{"compound": "OH-terminated amorphous Al2O3 (7.2 OH nm⁻²)", "system": "inhibitor layer of (dimethylamino)dimethyl(octyl)silane (bound by SiMe2(nOct)(NMe2) + H* → SiC10H23* + C2H7N), simulation cell cross-section 1.11 nm²", "method": "rev-vdW-DF2//r2SCAN+rVV10", "remark": "r2SCAN+rVV10 missed its lab check on layers' densities and losses; one patch of a glass that a learned potential made; the slab has a lower form", "saturation packing density, limited by available sites or by a loss of over 0.8 eV in energy gain relative to the first molecule [molecules per nm²]": 2.7}
{"compound": "clean W(110)", "system": "inhibitor layer of 1-hexene (bound by BuCHCH2 → C6H11* + ½ H2), simulation cell cross-section 1.48 nm²", "method": "RPBE//r2SCAN+rVV10", "remark": "r2SCAN+rVV10 missed its lab check on layers' densities and losses", "saturation packing density, limited by available sites or by a loss of over 1.9 eV in energy gain relative to the first molecule [molecules per nm²]": 3.4}
{"compound": "amorphous Si3N4 surface with 4.3 F atoms and 4.3 NH groups per nm²", "system": "inhibitor layer of butanethiol (bound by BuSH → C4H9S* + H*, opening a bond of the surface), simulation cell cross-section 1.16 nm²", "method": "r2SCAN+rVV10", "remark": "this method missed its lab check on layers' densities and losses; one patch of a glass that a learned potential made; sensitive to the site; the slab has a lower form; this layer may not form", "saturation packing density, limited by available sites or by a loss of over 1.1 eV in energy gain relative to the first molecule [molecules per nm²]": 1.7}
{"compound": "aminated monoclinic HfO2(001) with 3.8 × 10¹⁴ cm⁻² bridging NH2 and 3.8 × 10¹⁴ cm⁻² bridging OH", "system": "inhibitor layer of aniline (bound by aniline + NH2* → C6H6N* + NH3), simulation cell cross-section 1.06 nm²", "method": "r2SCAN+rVV10", "remark": "this method missed its lab check on layers' densities and losses; the slab has a lower form", "saturation packing density, limited by available sites or by a loss of over 0.5 eV in energy gain relative to the first molecule [molecules per nm²]": 3.8}
{"compound": "methylated amorphous SiO2 (a model of SiOCH), with 2.8 Si-CH3 and 1.4 OH per nm²", "system": "inhibitor layer of isopropanol (bound by iPrOH + OH* → C3H7O* + H2O), 1.45 nm² cell", "method": "r2SCAN+rVV10", "remark": "this method missed its lab check on layers' densities and losses; another form might fill its gaps; one patch of a glass that a learned potential made; the slab may have a lower form; this layer may not form", "saturation packing density, limited by available sites or by a loss of over 0.5 eV in energy gain relative to the first molecule [molecules per nm²]": 0.7}
{"compound": "clean Cu(111)", "system": "inhibitor layer of phenylphosphonic acid (bound by PhPO3H2 → PC6H6O3* + ½ H2), simulation cell cross-section 1.48 nm²", "method": "optB88-vdW//r2SCAN+rVV10", "remark": "r2SCAN+rVV10 missed its lab check on layers' densities and losses", "saturation packing density, limited by available sites or by a loss of over 1.2 eV in energy gain relative to the first molecule [molecules per nm²]": 4.7}
{"compound": "clean Mo(110)", "system": "inhibitor layer of CF3C2H4SH (bound by CF3C2H4SH → C3H4SF3* + ½ H2), simulation cell cross-section 1.54 nm²", "method": "rev-vdW-DF2//r2SCAN+rVV10", "remark": "r2SCAN+rVV10 missed its lab check on layers' densities and losses; its electronic state is in doubt", "saturation packing density, limited by available sites or by a loss of over 1.8 eV in energy gain relative to the first molecule [molecules per nm²]": 5.9}
{"compound": "bare TiN(100)", "system": "inhibitor layer of methanethiol (bound by MeSH → CH3S* + ½ H2), 1.78 nm² cell", "method": "rev-vdW-DF2//r2SCAN+rVV10", "remark": "r2SCAN+rVV10 missed its lab check on layers' densities and losses; its electronic state is in doubt", "saturation packing density, limited by available sites or by a loss of over 0.9 eV in energy gain relative to the first molecule [molecules per nm²]": 6.2}
{"compound": "clean Ru(0001)", "system": "inhibitor layer of isopropanol (bound by iPrOH → C3H7O* + ½ H2), simulation cell cross-section 1.57 nm²", "method": "r2SCAN+rVV10", "remark": "this method missed its lab check on layers' densities and losses", "saturation packing density, limited by available sites or by a loss of over 0.8 eV in energy gain relative to the first molecule [molecules per nm²]": 3.8}
{"compound": "bare (100) face of TiC", "system": "inhibitor layer of butanethiol (bound by BuSH → C4H9S* + H*), simulation cell cross-section 1.21 nm²", "method": "optB88-vdW//r2SCAN+rVV10", "remark": "r2SCAN+rVV10 missed its lab check on layers' densities and losses", "saturation packing density, limited by available sites or by a loss of over 0.5 eV in energy gain relative to the first molecule [molecules per nm²]": 2.5}